Simulation summary

## L11 PtPd(11-20) surface, film 6.9 angstroms in thickness
PBEsol results
surface energy: 2.15 J/m2

## MoRe3S4Te4 (R3m), neutral Mo-on-Te antisite (next to 3 Re), 48-atom cell
r2SCAN results
density of states within about 0.4 eV of the Fermi level: 0.262 states/eV per atom

## SrCaCrReO₆ (F-43m)
PBE+U results
remark: doubtful
density of states within about 0.4 eV of the Fermi level: 0.231 states/eV per atom
spin polarisation near the Fermi level: -94.03 %
largest spin moment on one atom: 2.676 μB

## gallium selenide, neutral Se-site vacancy in a sheet, supercell size: 32 atoms
PBEsol results
remark: doubtful
ionization energy: 5.44 eV

## ordered Mg₀.₅Cd₀.₂₅Zn₀.₂₅O (Pmm2), neutral Zn-site vacancy, 32-atom supercell, referenced to the pure elements
r2SCAN results
defect formation energy: 4.50 eV

## NaCuCl₂ (P3m1)
PBEsol results
volume: 22.7 Å³/atom

## LaNiZnSi (Cmmm)
PBE results
lowest optical phonon at the zone centre (negative if imaginary): 59.26 cm⁻¹

## Ti₃Ta₃Al₂C₄ (P3m1), substitutional Hf on the Ti site (site 3 of 3), 1/12 substitution
r2SCAN results
substitution energy: 0.20 eV

## Si₂P₂S (Cmc2₁), neutral P-site vacancy, supercell size: 30 atoms
PBE0@PBE results
remark: doubtful
calculated widest gap near the Fermi level: 1.407 eV

## Mg₃Cd₃SeTe₅ (P3m1), substitutional In on the Cd site (site 2 of 3), x_In = 16.7%
PBEsol+D3(BJ) results
calculated widest gap near the Fermi level: 0.399 eV
calculated gap between filled and empty levels: 0.000 eV

## MoCrSi2 (P21), (001) surface, 14.1 Å film
LDA results
density of states within about 0.2 eV of the Fermi level: 0.845 states/eV per atom

## Ti2SiGe (Pmmm), Ga substituting for Ge, under -1.2% of biaxial strain in the (100) plane (on the ordered crystal's own axes), 1 in 8
LDA results
remark: doubtful: it includes the strain energy of another functional's geometry
substitution energy: 0.17 eV

## ordered Ba₀.₂Sr₀.₈ (R-3m)
rev-vdW-DF2 results
energy of formation: 0.00 eV/atom

## ruthenium, neutral C at an interstitial site, 36-atom supercell, referenced to the pure elements
PBEsol results
remark: doubtful
defect formation energy: 1.78 eV

## MgCo₃O₄(100) surface (C2/m), film 14.3 angstroms in thickness
rigid-ion Morse (force field) results
remark: not the ground state
surface energy: 2.51 J/m2

## silicon, substitutional Al atom, 1/54 substitution
PBEsol results
remark: doubtful
net spin moment of the cell: 0.000 μB
largest spin moment on one atom: 0.000 μB

## ordered Ga₀.₂Al₀.₈Sb (R3m), substitutional Se on the Sb site (site 3 of 5), 1/20 substitution
PBEsol results
lattice constant a: 4.359 Å
lattice constant c: 52.94 Å
mean distance from the doped site to its 4 nearest neighbours: 2.611 Å
change in volume per atom: -0.551 %

## ordered CdS₀.₅Se₀.₅ (Cm), neutral S self-interstitial, supercell size: 36 atoms
SCAN results
calculated widest gap near the Fermi level: 0.980 eV
calculated gap between filled and empty levels: 0.980 eV

## rhombohedral BiAlO₃
r2SCAN results
calculated widest gap near the Fermi level: 3.380 eV
calculated gap between filled and empty levels: 3.380 eV

## ordered Si₀.₅Ge₀.₁₂₅Sn₀.₃₇₅ (P2)
PBEsol results
bulk modulus: 65 GPa

## alpha-tin, neutral F at an interstitial site, supercell size: 32 atoms
PBE+U results
density of states within about 0.4 eV of the Fermi level: 0.137 states/eV per atom

## HgSbTe₂(11-20) surface (P-6m2), film 5.2 angstroms in thickness
PBE results
mean distance to the nearest neighbour: 2.787 Å
distance between the film's outermost nuclei: 3.174 Å
shortest distance between two atoms: 2.754 Å

## Ba₂RuSnO₆ (Fm-3m)
PBE results
largest spin moment on one atom: 1.482 μB

## NiAl2 (Immm)
PBEsol results
energy of formation: -0.40 eV/atom